DFT results

transition-state theory on RPBE//r2SCAN+rVV10 run on silicon (100) surface in the 2×1 reconstruction with one hydrogen atom at each end of every dimer, etch step (*Si)SiI3 → *SiI + SiI2(g) (SiI2 leaving; once the site has reacted with 2 HI), 1.18 nm² cell (remark: r2SCAN+rVV10 missed its lab check on barriers) finished: log10(k/s⁻¹) for barrier crossing at 25 °C = -5.8, log10(k/s⁻¹) for barrier crossing at 250 °C = 2.4, log10(k/s⁻¹) for barrier crossing at 600 °C = 6.7
transition-state theory on rev-vdW-DF2//r2SCAN+rVV10 run on β-Si3N4(0001), bare, reaction WF5* → WF4* + F* (further dissociation; following WF6 → WF5* + F*; the grafted W is bonded to three N of the surface), 1.50 nm² cell (remark: not checked against measurements; the starting surface has a lower form) finished: log10 of the rate constant in s⁻¹ at 100 °C = 4.1, log10 of the rate constant in s⁻¹ at 200 °C = 6.0, log10 of the rate constant in s⁻¹ at 300 °C = 7.1, log10 of the rate constant in s⁻¹ at 400 °C = 8.0
transition-state theory on HSE06-D3(BJ)//r2SCAN+rVV10 run on bare α-Al2O3(0001), reaction SiH(NMe2)3 → SiH(NMe2)2* + NMe2* (dissociative adsorption), 1.37 nm² cell (remark: r2SCAN+rVV10 missed its lab check on barriers) finished: log_10 k(100 °C) for barrier crossing by the adsorbed reactant (k in s⁻¹) = 5.4, log_10 k(200 °C) for barrier crossing by the adsorbed reactant (k in s⁻¹) = 7.0, log_10 k(300 °C) for barrier crossing by the adsorbed reactant (k in s⁻¹) = 8.0, log_10 k(400 °C) for barrier crossing by the adsorbed reactant (k in s⁻¹) = 8.7
transition-state theory on rev-vdW-DF2//r2SCAN+rVV10 run on OH-terminated α-cristobalite SiO2(101) with 4.9 OH nm⁻² as single silanols, reaction La-O-H* + LaCp3 → La-O-La(C5H5)2* + CpH (next cycle's ligand exchange; following O-H* + LaCp3 → O-La(C5H5)2* + CpH and then O-La(C5H5)2* + H2O → O-La(C5H5)(OH)* + CpH and then O-La(C5H5)(OH)* + H2O → O-La(OH)2* + CpH; the grafted La is bonded to two O and two OH of the surface), 1.63 nm² cell (remark: r2SCAN+rVV10 missed its lab check on barriers; a higher saddle may lie on the way; the reference surface relaxed to a lower form; the starting fragment isn't quite the equation's) finished: log_10 k(100 °C) for barrier crossing by the adsorbed reactant (k in s⁻¹) = 3.7, log_10 k(200 °C) for barrier crossing by the adsorbed reactant (k in s⁻¹) = 5.7, log_10 k(300 °C) for barrier crossing by the adsorbed reactant (k in s⁻¹) = 6.9, log_10 k(400 °C) for barrier crossing by the adsorbed reactant (k in s⁻¹) = 7.9
transition-state theory on rev-vdW-DF2//r2SCAN+rVV10 run on otherwise H-passivated Ge(110) surface, reaction GeH3* → GeH* + H2(g) (elimination from an adsorbed fragment; the group's H leaves with one of its own H atoms) at two bonded surface atoms (Ge-GeH3 and Ge-H), 1.36 nm² cell (remark: not checked against measurements; a higher saddle may lie on the way; a lower path may exist; the surface rearranged as it relaxed) finished: log10 of the rate constant in s⁻¹ at 300 °C = 0.5, log10 of the rate constant in s⁻¹ at 400 °C = 2.4, log10 of the rate constant in s⁻¹ at 500 °C = 3.9
transition-state theory on rev-vdW-DF2//r2SCAN+rVV10 run on otherwise clean InAs(001)-β2(2×4) surface, reaction AsH2C(CH3)3(g) + Cl* → AsHC(CH3)3* + HCl(g) (exchange with a surface group; the molecule's H atom bonds to the surface group's Cl atom, and the rest of the molecule stays on the surface) at a surface In atom at the trench's edge, a neighbouring As bears H, 2.96 nm² cell (remark: not checked against measurements; a lower path may exist; the products lie above the transition state; the saddle may be that of another motion) finished: base-10 logarithm of the rate constant (s⁻¹) at 400 °C, with the adsorbed state as the initial state = 5.0, base-10 logarithm of the rate constant (s⁻¹) at 550 °C, with the adsorbed state as the initial state = 6.6, base-10 logarithm of the rate constant (s⁻¹) at 700 °C, with the adsorbed state as the initial state = 7.7
transition-state theory on HSE06-D3(BJ)//r2SCAN+rVV10 run on hydroxylated (001) surface of anatase TiO2, bearing 4.7 terminal OH groups per square nanometre, reaction O-Ti(OiPr)3* → O-Ti(OH)(OiPr)2* + MeCH=CH2 (alkene elimination; following O-H* + Ti(OiPr)4 → O-Ti(OiPr)3* + iPrOH; the grafted Ti is bonded to one O and one OH of the surface), 1.28 nm² cell (remark: not checked against measurements; the forward barrier counts from a state in which a bond has already changed) finished: common logarithm of the rate constant in s⁻¹ for going from an intermediate over the barrier at 100 °C = -11.8, common logarithm of the rate constant in s⁻¹ for going from an intermediate over the barrier at 200 °C = -6.5, common logarithm of the rate constant in s⁻¹ for going from an intermediate over the barrier at 300 °C = -3.0, common logarithm of the rate constant in s⁻¹ for going from an intermediate over the barrier at 400 °C = -0.6
transition-state theory on ωB97M-V//r2SCAN+rVV10 run on amorphous Ta2O5 surface bearing 4.7 OH groups per nm², reaction O-H* + O-AlMe(OiPr)* → (O)2Al(OiPr)* + CH4 (later ligand exchange; following O-H* + AlMe2(OiPr) → O-AlMe(OiPr)* + CH4; the grafted Al is bonded to one O and one OH of the surface), 1.27 nm² cell (remark: r2SCAN+rVV10 missed its lab check on barriers; may be largely strain; one patch of a glass that a learned potential made) finished: log10 of the rate constant in s⁻¹ at 100 °C = -0.7, log10 of the rate constant in s⁻¹ at 200 °C = 2.1, log10 of the rate constant in s⁻¹ at 300 °C = 3.8, log10 of the rate constant in s⁻¹ at 400 °C = 5.1
transition-state theory on RPBE//r2SCAN+rVV10 run on clean AlN(0001)-2×2 with Al adatoms, reaction AlCl3(g) → AlCl2* + Cl* (dissociative adsorption; AlCl2 goes to the Al adatom and Cl to the Al rest atom) at an adatom and the nearest rest atom (bare Al and bare Al), 1.00 nm² cell (remark: r2SCAN+rVV10 missed its lab check on barriers; a barrierless path may exist; a lower path may exist; one fragment hasn't reached its own site; the saddle may be that of another motion) finished: base-10 logarithm of the rate constant (s⁻¹) at 1100 °C, with the adsorbed state as the initial state = 11.3, base-10 logarithm of the rate constant (s⁻¹) at 1350 °C, with the adsorbed state as the initial state = 11.6, base-10 logarithm of the rate constant (s⁻¹) at 1600 °C, with the adsorbed state as the initial state = 11.8
transition-state theory on HSE06-D3(BJ)//r2SCAN+rVV10 run on otherwise clean Si(001)-2×1, with its top layer of Ge, reaction SiHCl* → SiH* + Cl* (decomposition of an adsorbed fragment; the group's Cl moves to a surface Ge atom that is three or more bonds from its site) bridging neighbouring atoms of two dimers in one row (Ge and Ge), 2.36 nm² cell (remark: r2SCAN+rVV10 missed its lab check on barriers; the reference surface relaxed to a lower form) finished: log10 of the rate constant in s⁻¹ at 400 °C = 5.2, log10 of the rate constant in s⁻¹ at 600 °C = 6.9, log10 of the rate constant in s⁻¹ at 800 °C = 8.1, log10 of the rate constant in s⁻¹ at 1000 °C = 8.8
transition-state theory on r2SCAN+rVV10 run on hydroxylated monoclinic HfO2(-111) surface bearing 2.3 terminal OH and 2.3 bridging OH per nm², reaction O-H* + TaF5 → O-TaF4* + HF (first ligand exchange), 1.31 nm² cell (remark: this method missed its lab check on barriers; a higher saddle may lie on the way; a lower path may exist; the products lie above the transition state) finished: log_10 k(100 °C) for barrier crossing by the adsorbed reactant (k in s⁻¹) = -4.0, log_10 k(200 °C) for barrier crossing by the adsorbed reactant (k in s⁻¹) = -0.5, log_10 k(300 °C) for barrier crossing by the adsorbed reactant (k in s⁻¹) = 1.7, log_10 k(400 °C) for barrier crossing by the adsorbed reactant (k in s⁻¹) = 3.3
transition-state theory on rev-vdW-DF2//r2SCAN+rVV10 run on (0001) surface of titanium carrying 0.8 I per nm² on the terrace, etch step *TiI3 + *I → TiI4(g) (the Ti is an adatom, and takes I from the terrace), 1.19 nm² cell (remark: not checked against measurements; its electronic state is in doubt; r2SCAN+rVV10's magnetism here may be an artefact; the products lie above the transition state) finished: log10 of the rate constant for crossing the barrier (in s⁻¹) at 25 °C = 5.5, log10 of the rate constant for crossing the barrier (in s⁻¹) at 250 °C = 8.5, log10 of the rate constant for crossing the barrier (in s⁻¹) at 600 °C = 10.1
transition-state theory on RPBE//r2SCAN+rVV10 run on otherwise clean Ge(001)-2×1, reaction CH3* + H* → CH4(g) (recombinative desorption) at neighbouring atoms of two dimers in one row (Ge-CH3 and Sn-H), 2.56 nm² cell (remark: r2SCAN+rVV10 missed its lab check on barriers) finished: log10 of the rate constant in s⁻¹ at 300 °C = -5.4, log10 of the rate constant in s⁻¹ at 400 °C = -2.7, log10 of the rate constant in s⁻¹ at 500 °C = -0.6
transition-state theory on HSE06-D3(BJ)//r2SCAN+rVV10 run on bixbyite Y2O3(111) ALD starting surface with 3.1 bridging hydroxyls (OH) per nm², reaction O-H* + Ti(NMe2)4 → O-Ti(NMe2)3* + HNMe2 (first ligand exchange), 1.94 nm² cell (remark: r2SCAN+rVV10 missed its lab check on barriers; a higher saddle may lie on the way; other bonds change too) finished: base-10 logarithm of the rate constant (s⁻¹) at 100 °C, with the adsorbed state as the initial state = -2.0, base-10 logarithm of the rate constant (s⁻¹) at 200 °C, with the adsorbed state as the initial state = 1.3, base-10 logarithm of the rate constant (s⁻¹) at 300 °C, with the adsorbed state as the initial state = 3.3, base-10 logarithm of the rate constant (s⁻¹) at 400 °C, with the adsorbed state as the initial state = 4.8
transition-state theory on RPBE//r2SCAN+rVV10 run on hydroxylated wz-ZnO(0001) with 5.6 bridging OH per nm², reaction O-Sn(NMe2)3* + H2O → O-Sn(NMe2)2(OH)* + HNMe2 (co-reactant's ligand exchange; following O-H* + Sn(NMe2)4 → O-Sn(NMe2)3* + HNMe2; the grafted Sn is bonded to one O and one OH of the surface), 1.08 nm² cell (remark: r2SCAN+rVV10 missed its lab check on barriers; a higher saddle may lie on the way; the barrier may be largely the molecule's release from another site; the polar slab has an unscreened field) finished: base-10 logarithm of the rate constant (s⁻¹) at 400 °C, with the adsorbed state as the initial state = 6.9
transition-state theory on r2SCAN+rVV10 run on pristine AlAs(110), reaction Te(C2H5)2(g) → TeC2H5* + C2H5* (dissociative adsorption; TeC2H5 goes to the As atom and C2H5 to the Al atom) at two bonded surface atoms (bare Al and bare As), 1.36 nm² cell (remark: this method missed its lab check on barriers) finished: log_10 k(400 °C) for barrier crossing by the adsorbed reactant (k in s⁻¹) = 1.8, log_10 k(550 °C) for barrier crossing by the adsorbed reactant (k in s⁻¹) = 3.9, log_10 k(700 °C) for barrier crossing by the adsorbed reactant (k in s⁻¹) = 5.4